[GGA-PBEsol] Ta2LiKO6 (space group R3) (remark: doubtful): orientationally averaged effective hole mass (harmonic average) = 3.920 m₀
[r²SCAN] HfSiO4 (space group P2), -1.5% uniaxial strain along [010] (remark: doubtful): orientationally averaged effective hole mass (harmonic average) = 3.196 m₀
[revPBE] Ca2OI2 (space group Cmmm) (remark: doubtful): orientationally averaged effective hole mass (harmonic average) = 0.518 m₀
[GGA-PBE] wurtzite MgTe (space group P6_3mc): orientationally averaged effective hole mass (harmonic average) = 0.455 m₀, shear modulus (VRH average) = 12.05 GPa, aggregate Young's modulus Y (VRH) = 32.34 GPa, elastic constant C11 = 51.34 GPa, elastic constant C12 = 28.01 GPa
[GGA-PBEsol] Cs3BrI2 (space group P4/mmm), +0.5% biaxial strain in the (001) plane: orientationally averaged effective hole mass (harmonic average) = 1.047 m₀, E_strained − E_unstrained = 0.173 meV per atom, mean in-plane stress (negative in compression) = 0.147 GPa
[PBE+D3(BJ)] Br2Cl3F3 (space group Cm), -3.6% uniaxial strain along [010] (remark: doubtful): orientationally averaged effective hole mass (harmonic average) = 3.181 m₀
[rSCAN] C40 CrSi2, -1.2% uniaxial strain along [0001]: orientationally averaged effective hole mass (harmonic average) = 1.140 m₀, E_strained − E_unstrained = 2.206 meV per atom, σ (uniaxial, tension positive) = -4.878 GPa; vs lab value: unstrained CrSi2 (C40, P6222): hole mass 3.2 m_e (density-of-states)
[PBE+D3(BJ)] Pt2Sn2S7Se (space group P3m1), -1.5% biaxial strain in the (0001) plane: orientationally averaged effective hole mass (harmonic average) = 0.680 m₀, E_strained − E_unstrained = 5.213 meV per atom, mean in-plane stress (negative in compression) = -2.752 GPa
[r²SCAN] SnGeSiN4 (space group Pm) (remark: doubtful): orientationally averaged effective hole mass (harmonic average) = 1.875 m₀
[SCAN] MoWO6 (space group P2_1), -2.25% uniaxial strain along [010]: orientationally averaged effective hole mass (harmonic average) = 1.638 m₀
[GLLB-SC] AlInSb2 (space group P3m1), +2% uniaxial strain along [11-20]: orientationally averaged effective hole mass (harmonic average) = 0.122 m₀
[TPSS] SnMg2SiN4 (space group I-4): orientationally averaged effective hole mass (harmonic average) = 1.066 m₀